First-principles data

We ran r2SCAN+rVV10 on C2H2AgN3 (space group P-1) and found that its hole effective mass mh* at 6° to the [1−11] axis is 3.4 m0, its hole effective mass mh* at 4° to the [1−1−1] axis is 6.3 m0 and its hole effective mass mh* at 18° to the [110] axis is 10 m0. We ran DFT (r2SCAN) on Sn5Bi (space group P6/mmm) and found that its calculated E_gap with SO coupling is 0.00 eV. We ran DFT (r2SCAN) on Ni5InTe (space group P4/mmm) and found that its mean Bader atomic volume of nickel is 12.5 Å^3, its mean Bader atomic volume of indium is 14.3 Å^3 and its mean Bader atomic volume of tellurium is 21.1 Å^3. When Hf3P (space group P4_2/n) is calculated with DFT (r2SCAN), the Hf 5d orbital occupancy per atom is 3.1, the centre of gravity of the occupied Hf 5d states with respect to the Fermi energy is -1.95 eV, the P 3p orbital occupancy per atom is 3.7 and the centre of gravity of the occupied P 3p states with respect to the Fermi energy is -4.55 eV.